* Hf-Ta-Mo-Ru compound HfTaMoRu in #99: DFT-r2SCAN mass per unit volume 13.74 g/cc, average nearest-neighbor distance 2.775 angstrom, unit-cell edge length a 3.213 angstrom, unit-cell edge length c 6.512 angstrom, average Hf-site bond length (8 nearest neighbors) 2.828 angstrom